First-principles data

single Pd adatom on clean GaAs(110) by r2SCAN+rVV10 (remark: it lies within the top layers, so is no ordinary adatom) => nearest Ga neighbor distance at the minimum-energy binding site 2.47 angstrom, adatom height at the lowest-energy site, relative to the outermost atom of the clean surface -0.50 angstrom, QTAIM (Bader) charge at the minimum-energy site -0.25 e, unsigned Hirshfeld spin moment of the adatom in its ground-state adsorption site 0.00 μ_B